Computed values

| Compound | Space group | Functional | Remark | Result | measured |
|---|---|---|---|---|---|
| GdI<sub>3</sub> | R-3 | r²SCAN+rVV10 | - | largest atomic magnetic moment 7.01 Bohr magnetons; saturation magnetisation μ_0M_s 0.00 T; energy gain of the FM state over the most stable alternative spin configuration -1 meV per magnetic atom | - |
| L12 Fe3Al | Pm-3m | DFT-r2SCAN | - | largest atomic magnetic moment 2.58 Bohr magnetons; saturation magnetisation μ_0M_s 1.74 T; absolute spin polarisation at the Fermi level 48 %; energy gain of the FM state over the most stable alternative spin configuration 136 meV per magnetic atom | Fe3Al (Fm-3m): saturation magnetisation = 1.1 T (293 K); Fe3Al (bcc, CsCl superlattice): ordered moment = 1.46 μB (for Fe, Fe I site) |
| Ge<sub>15</sub>O<sub>48</sub>Ti<sub>8</sub>W | P1 | DFT-HSE06 | - | largest atomic magnetic moment 0.65 Bohr magnetons; saturation magnetisation μ_0M_s 0.02 T | - |
| Na<sub>7</sub>O<sub>28</sub>Ti<sub>12</sub> | Pm | DFT-r2SCAN | the magnetic order is undecided | largest atomic magnetic moment 0.66 Bohr magnetons; saturation magnetisation μ_0M_s 0.02 T; energy gain of the FM state over the most stable alternative spin configuration 0.0 meV per magnetic atom | - |
| MnNi<sub>2</sub> | I4<sub>1</sub>/amd | DFT-r2SCAN | the magnetic order is undecided | largest atomic magnetic moment 3.56 Bohr magnetons; saturation magnetisation μ_0M_s 1.65 T; absolute spin polarisation at the Fermi level 35 %; energy gain of the FM state over the most stable alternative spin configuration 2 meV per magnetic atom | - |
| Ni<sub>3</sub>Pt<sub>5</sub> | P-1 | DFT-r2SCAN | the magnetic order is undecided | largest atomic magnetic moment 1.08 Bohr magnetons; saturation magnetisation μ_0M_s 0.00 T; absolute spin polarisation at the Fermi level 0.00 %; energy gain of the FM state over the most stable alternative spin configuration -2 meV per magnetic atom | - |
| Mn31SbO32 | Cm | r²SCAN+U | the magnetic order is undecided | largest atomic magnetic moment 4.27 Bohr magnetons; saturation magnetisation μ_0M_s 0.08 T; absolute spin polarisation at the Fermi level 12 %; energy gain of the FM state over the most stable alternative spin configuration -50 meV per magnetic atom | - |
| Hg2Ni2O7 | Fd-3m | DFT-r2SCAN | - | largest atomic magnetic moment 0.38 Bohr magnetons; saturation magnetisation μ_0M_s 0.20 T; absolute spin polarisation at the Fermi level 97 %; energy gain of the FM state over the most stable alternative spin configuration 15 meV per magnetic atom | - |